Simulation summary

compound; symmetry; system; functional; lattice energy at the HSE06+TS level [kJ/mol]
O12S4; No. 114; scheme: MBD, parts: molecules; HSE06+TS (on r²SCAN+D4's structures); 83.8